fourth intermediate in the aqueous cleavage of the Si-O bond of SiF3-OAs(OH)2 (a cluster model of arsenic-doped oxide) by HF2⁻, 3 further explicit waters, etchant at 1 mol/L, associative path; at this point: adduct / ωB97M-V/SMD//B3LYP-D4 / Wiberg bond index of the Si–O bond to the leaving group 0.52 / intrinsic atomic orbital partial charge on the central silicon atom 1.97 e / leaving-oxygen IAO charge -0.93 e
bare amorphous HfO2 surface, ligand transfer O* + TiF4 → O-TiF3* + F*, which hands F to a top Hf atom (originally bonded to 5 O), 1.19 nm² cell / transition-state theory on HSE06-D3(BJ)//r2SCAN+rVV10 (remark: not checked against measurements; a higher saddle may lie on the way; a ligand has nearly transferred in the adsorbed state; one patch of a glass that a learned potential made) / log10 k_ads→TS (s⁻¹) at 150 °C, adsorbed state as reactant 1.6 / log10 k_ads→TS (s⁻¹) at 250 °C, adsorbed state as reactant 3.7 / log10 k_ads→TS (s⁻¹) at 350 °C, adsorbed state as reactant 5.1
H-covered Si(001)-2×1 with rebonded SB steps, reaction PH3(g) + H* → PH2* + H2(g) (exchange with a surface group; the two bonds swap partners) at a surface Si atom that is rebonded to a step, 4.73 nm² cell / ωB97M-V//r2SCAN+rVV10 (remark: not checked against measurements) / Ea (relative to the adsorbed state) 2.64 eV / transition-state energy relative to the separated reactants 2.31 eV / backward barrier from the adsorbed products 2.58 eV / overall activation energy, largest rise from any state to a later one, with desorption included 2.64 eV
a single Mo adatom on two layers of pseudomorphic Ru on Ir(111) / transition-state theory on r2SCAN+rVV10 (remark: not checked against measurements; the program warned about an electronic state; the added element's arrangement is assumed) / adatom hop rate per path along the easy diffusion direction at 25 °C 480 s⁻¹ / adatom hop rate per path along the easy diffusion direction at 100 °C 44000 s⁻¹ / adatom hop rate per path along the easy diffusion direction at 250 °C 7.7e+06 s⁻¹ / adatom hop rate per path along the easy diffusion direction at 400 °C 1.4e+08 s⁻¹
single gas-phase pair of neutral He and Lu atoms, lowest electronic state found, relative to the separate atoms / scalar-relativistic r2SCAN (remark: not checked against measurements) / E_int at R = 1.4 Å 4.476 eV / E_int at R = 1.5 Å 3.004 eV / E_int at R = 1.6 Å 2.046 eV / E_int at R = 1.8 Å 1.028 eV / E_int at R = 2 Å 0.596 eV / E_int at R = 2.2 Å 0.392 eV
Ru in place of one Ta atom 0.8 Å below the Si-terminated TaSi2(10-12) surface / rev-vdW-DF2 (remark: this method missed its lab check on pure metals) / E_f(Ru_Ta) with respect to solid Ru and Ta -0.23 eV / energy change on moving the impurity to this site from an equivalent site 4.2 Å below the surface -0.95 eV
gas-phase reaction ZrCp2Me2 + HF → ZrCp2MeF + CH4 / PBE0-D3(BJ) (remark: not checked against measurements) / reaction enthalpy at 298 K -209.4 kJ/mol / ΔrS(298 K, 1 bar) 0 J/(mol K)
Ta (Im-3m), free-standing 1.24 nm diameter [111] nanowire, 19 atoms per repeat, 300 K, current along the wire, by projection on atomic spheres / DFT (r2SCAN) (remark: magnetic here, unlike the bulk, perhaps spuriously; functionals differ widely on its moments) / relative contribution of under-coordinated atoms to the ballistic conductance 74.0 %
silicon-doped ZrO2 in the polar Pca2_1 phase, Si on 6.25% of cation sites, clamped to the polar phase's (001) plane at +1% biaxial strain, in its own lowest orientation, one quasi-random Zr30Si2O64 cell / r2SCAN+rVV10 (remark: not checked against measurements; the best-oriented polar phase is strongly distorted) / theoretical Eg (counting any defect levels) 4.31 eV
single gas-phase pair of neutral He and Cd atoms, lowest electronic state found, classical scattering by the repulsive part of the potential, He striking Cd at rest, by laboratory energy / scalar-relativistic r2SCAN (remark: not checked against measurements) / Sn at 104 eV 11.6 eV Å² / Sn at 311 eV 17.1 eV Å² / Sn at 1036 eV 23.9 eV Å² / Sn at 3107 eV 26.2 eV Å²
cubic yttrium sesquioxide, point defect O_i, charge -1, spin 1/2, about C1 symmetry, nucleus: O with 4 Y at 2.23 to 2.30 Å, 2.71 Å from the atom with the most spin / hybrid DFT (HSE06) (remark: this charge is never the stable one) / isotropic hyperfine parameter a for ¹⁷O -9.58 MHz / ¹⁷O dipolar hyperfine coupling T (A∥ = a_iso + 2T) -7.68 MHz / ¹⁷O NQCC -0.81 MHz / electric field gradient asymmetry parameter 0.49 / spin-up minus spin-down electron count in the atom's Voronoi cell 0.043 electrons / l = 0 projected spin population in the atom's PAW sphere 0.001 electrons
gas-phase ion-pair formation e⁻ + SiCpCl2 → SiCpCl⁺ + Cl⁻ + e⁻ / r2SCAN-D4//ωB97X-D3(BJ) (remark: not checked against measurements) / 0 K thermochemical threshold energy 7.05 eV
V_O + 2 N (replacing 2 O beside the vacancy) near the a-InGaZnO4/a-SiO2 interface (model no. 2), 3.2 Å into the amorphous InGaZnO4 from interface 1 / hybrid DFT (HSE06) (remark: one site in one model; a metastable level; a nearby site is lower; a lower state of another sort isn't counted; includes a wider rearrangement of the stack; this method missed its lab check) / trap energy ET − EV for the +1/0 transition, with respect to the a-InGaZnO4 valence band 1.43 eV
monoclinic (P21/c) ZrO2 with Cr on 12.5% of the cation sites and compensating vacancies on 3.12% of the O sites, stress-free, one quasi-random Zr28Cr4O62 cell / HSE06 on r2SCAN+rVV10 geometries (remark: not checked against measurements) / relative energy (polar Pca2_1 phase = 0) -63.1 meV per formula unit
Ti in place of one Si atom in the top plane of the Si-terminated CoSi2(111) surface, Ti relaxes off the site / RPBE on rescaled rev-vdW-DF2 geometries (remark: the same calculation in rev-vdW-DF2 missed its lab check on pure metals; the thin clean slab is slightly more stable with its upper planes slid) / E_f(Ti_Si) with respect to solid Ti and Si -0.26 eV / energy change on moving the impurity to this site from an equivalent site 6.1 Å below the surface -0.09 eV
ZnSe (zinc monoselenide) (F-43m), coherent twin boundary with (111) as the twin plane, a rotation twin, with 2×10²⁰ free electrons per cm³ / DFT (r2SCAN) / normal displacement across the fault (positive for expansion) 0.013 Å
SiO2/4H-SiC (polar faces), Si atom (bonded to 4 O at 1.60 to 1.64 Å; 4.7 Å into the amorphous SiO2 from the interface at the C face (000-1) of 4H-SiC) in a stack / HSE06 ΔSCF (remark: atoms' shifts narrowly missed their lab check; one small model of the interface; the frozen core made Si's shifts 12% too large in test molecules; includes this model's interface dipole) / core-level shift (CLS) of Si 2p from its mean binding energy at interior sites of the 4H-SiC 2.50 eV
zinc-blende indium monoarsenide (F-43m), point defect Ge_In, with the pure elements as reservoirs / rev-vdW-DF2 with HSE06 band edges (remark: not checked against measurements) / defect formation energy with EF halfway between the VBM and CBM 0.23 eV / ground-state defect charge for EF − EV = Eg/2 1 e
CH2C(CH)CH2 adsorbed on the Ru(0001) surface precovered with 12.6 × 10^14 O atoms/cm², 1.59 nm² cell / optB88-vdW//rev-vdW-DF2 (remark: the same calculation in rev-vdW-DF2 missed its lab check on clean surfaces; the clean surface's cell may differ in width) / weakening of adsorption relative to the clean surface (positive if weaker) 1.64 eV
gas-phase dissociative electron attachment e⁻ + Mo(CNMe) → Mo + CNMe⁻ (as loosely held pieces), CNMe: methyl isocyanide / B2GP-PLYP-D3(BJ)//ωB97X-D3(BJ) (remark: not checked against measurements; a ground state's spin is unsure; spin-contaminated) / 0 K thermochemical threshold energy 0.80 eV
Cu (copper) (Fm-3m), substitutional Ru-Ru pair on Cu sites, 108-site supercell, 2.42 Å apart, on lattice sites 2.53 Å apart, sharing 4 host neighbours / DFT (r2SCAN) / local magnetic moment on Ru 0.00 μ_B
Ba-doped, O-deficient tetragonal Hf0.5Zr0.5O2 (P42/nmc) with Ba on 3.12% of cation sites and compensating vacancies on 1.56% of O sites, clamped to the polar phase's (001) plane at +1% biaxial strain, in its own lowest orientation, one quasi-random Zr16Hf15BaO63 cell / r2SCAN+rVV10 (remark: the tetragonal cell is distorted, and is tetragonal only on average) / mass density 7.929 g/cm3 / effective phonon frequency of the polar modes 219 1/cm
gaseous FeCl(CO)3⁻, triplet, anion of: tricarbonylchloroiron / ωB97X-D3(BJ) / Hirshfeld charge of the iron atom -0.07 e / Hirshfeld charge of the chlorine atom -0.43 e / Hirshfeld partial charge on each coordinated CO -0.16 e / Hirshfeld Nα − Nβ for the Fe atom 2.01 / Hirshfeld Nα − Nβ for the Cl atom 0.12 / spin population of each coordinated CO from Hirshfeld analysis -0.04
Ni_5 cluster on monolayer WSe2, unreacted with the surface / rev-vdW-DF2 (remark: the same calculation in r2SCAN+rVV10 missed its lab check; rests on an intact structure that is metastable against reacting with the surface; the flat form isn't level) / energy of the heaped or upright form less the flat-lying form -0.82 eV
P at the S position paired with a vacancy of S across the layer in a free-standing 2H-WS2 monolayer / r2SCAN+rVV10 (remark: such values missed their lab check) / transition level ε(+/0) measured from the VBM -0.14 eV / transition level ε(+/0) measured down from the CBM 2.11 eV / (+1/0) charge transition level relative to the vacuum level -6.09 eV / transition level ε(0/−) measured from the VBM 0.83 eV / transition level ε(0/−) measured down from the CBM 1.15 eV / (0/-1) charge transition level relative to the vacuum level -5.13 eV
RuAl (ruthenium monoaluminide) (Pm-3m), self-supporting film (orientation (110), thickness 1.9 nm), 9 atomic layers, with 7.9 H atoms/nm² adsorbed in an ordered layer on the top face, 300 K, current along [001] / RPBE on rescaled r2SCAN geometries (remark: not checked against measurements; a slightly lower magnetic state may exist) / G_ball/W (ΔEF = -0.2 eV) 27.8 G₀/nm / G_ball/W (ΔEF = -0.1 eV) 28.9 G₀/nm / G_ball/W (ΔEF = +0.1 eV) 24.8 G₀/nm / G_ball/W (ΔEF = +0.2 eV) 22.9 G₀/nm
silanol-terminated SiO2 (α-cristobalite, (101) face) with 4.9 single ≡Si–OH sites per nm², Cl atom (in AlClH2N; bonded to Al) of the adsorbed product of the step O-AlCl2* + NH3 → O-AlCl(NH2)* + HCl (earlier: AlCl3 monomer binds at O-H and loses Cl as HCl), coverage 0.61 per nm² / PBEsol ΔSCF on r2SCAN+rVV10 geometries (remark: not checked against measurements; the product may have lower forms) / Cl 2p3/2 BE shift (reference: Cl attached to Al in AlCl3 vapor) -1.36 eV
gaseous Ru(C6H6), name: (benzene)ruthenium / ωB97M-V//ωB97X-D3(BJ) / 2S+1 (ground state) 3
amorphous AlOF, reaction Al(C2H5)2* + F* + C2H6(g) → Al(C2H5)3* + HF(g) at a top Al atom (originally bonded to 4 F and 2 O), in a rebuilt form of the surface, 1.39 nm² cell / HSE06-D3(BJ)//r2SCAN+rVV10 (remark: not checked against measurements; a state may be metastable; one site of one small amorphous model) / ΔE_rxn for the ligand-uptake step 4.27 eV
gaseous MoCl2(OiPr)3 / ωB97M-V//PBE0-D3(BJ) / ground-state 2S+1 2
decomposition of chemisorbed or physisorbed CH3CH to surface-bound CH3C and H on N/Ti-terminated TiN(100) / rev-vdW-DF2 (remark: this method missed its lab check) / Ea from the adsorbed reactant 1.02 eV
H-covered Si0.5Ge0.5(100)-(2×1) in which both atoms of every dimer carry one H each, reaction Si-H* + SiH2Cl2 → Si-Cl* + SiH3Cl, 1.22 nm² cell / ωB97M-V//r2SCAN+rVV10 with a CCSD(T) cluster correction (remark: not checked against measurements; one random arrangement of the alloy) / energy of the adsorbed products relative to the separated reactants -0.28 eV / E(separated products) − E(separated reactants) 0.01 eV / reaction energy for desorption of the gaseous product 0.30 eV